DFT results

1. tetragonal ordered Cd₀.₈Zn₀.₂Te (#82): DD-r²SCANH with spin-orbit coupling excess of the smallest direct bandgap over the fundamental bandgap at the DD-r2SCANH level 0.00 eV
2. triclinic NbSb₃₁O₄₈ (#1): r²SCANh (remark: the magnetic order is undecided) maximum local moment m_max 0.72 μB, magnetisation μ0M 0.02 T